Task: estimate the DFT-HSE06 result for V(As)–V(B) in zinc blende boron arsenide (ground-state configuration in each charge state) (remark: a charge isn't stable at this strain; not checked against measurements).
Answer: (+1/0) transition level above the valence band maximum under -2% biaxial (001) in-plane strain, for the lowest-energy orientation -0.209 eV and (+1/0) charge transition level above the VBM at -1% strain under uniaxial stress along [110], most favorable defect orientation -0.034 eV